DFT results

HSE06 hybrid DFT gives LuTa7O19 in P-6c2 a calculated energy gap of 4.85 eV.
r2SCAN+rVV10 predicts that Ti3N2 in R-3c has a shear modulus of 147 GPa and an elastic modulus of 367 GPa.
r2SCAN+rVV10 gives Pt$_2$Al$_3$ in P$\bar{3}$m1 a theoretical density of 9.88 g/cm³, an energy above the lowest-energy combination of other phases of -58 meV per atom, a cohesive energy of the solid of 5.75 eV/atom and a DOS at the Fermi level of 0.17 per eV per atom. When Pt2Al3 (phase not stated) is measured, the density is 9.862 g/cm³ (phase stable below 1794 K, X-ray).
r2SCAN+rVV10 predicts that a (01$\bar{1}$5)-oriented surface of Bi$_2$MgTiO$_6$ in R3 has a surface energy γ of 1.17 J/m^2.